MoWC (space group #156) by PBEsol => heat of formation -0.09 eV per atom
GeBiSbTe4 (space group R3m), sheet, 1 layer by MACE-MPA-0 (machine-learned potential) (remark: doubtful: it includes the strain energy of another functional's geometry) => heat of formation -0.17 eV per atom
Zn2MgO3 (space group #8) by PBEsol => heat of formation -1.90 eV per atom
ordered GaTe0.5Se0.5 (space group #156), two-dimensional (2D) nanosheet, 1 layer thick by r²SCAN (remark: doubtful: it includes the strain energy of another functional's geometry) => heat of formation -0.53 eV per atom
Ta3WV2C6 (space group #174) by PBEsol => heat of formation -0.02 eV per atom
MoWNbC3 (space group #38) by PET-OMat-S (machine-learned potential) => heat of formation -0.20 eV per atom
ordered Hf0.25Ti0.75N (space group #65) by PBEsol (remark: doubtful: it includes the strain energy of another functional's geometry) => heat of formation -1.93 eV per atom
Bi4Hg2SrBa3 (space group #8) by MACE-MPA-0 (machine-learned potential) => heat of formation -0.70 eV per atom
BiBa2Sb2 (space group #71) by MACE-MPA-0 (machine-learned potential) => heat of formation -0.85 eV per atom
InGaS2 (space group R3m), sheet, 1 layer by SevenNet-l3i5+D3(BJ) (machine-learned potential) => heat of formation -0.58 eV per atom
Mo2CrW3N6 (space group #146) by r²SCAN => heat of formation -0.37 eV per atom
CaHfO2F2 (space group R3m) by PBE => heat of formation -3.57 eV per atom
delta′-NbN (space group #194) by r2SCAN+D3(BJ) => heat of formation -1.38 eV per atom [experimental value: NbN (hexagonal): formation enthalpy -56.8 kcal/mol]
GeSiCSn (space group #160) by PBE (remark: doubtful: it includes the strain energy of another functional's geometry) => heat of formation 0.37 eV per atom
Ge2SbGaTe5 (space group P3m1) by LDA (remark: doubtful: it includes the strain energy of another functional's geometry) => heat of formation -0.10 eV per atom
AlCo2Si2 (space group #164) by r²SCAN (remark: doubtful: it includes the strain energy of another functional's geometry) => heat of formation -0.45 eV per atom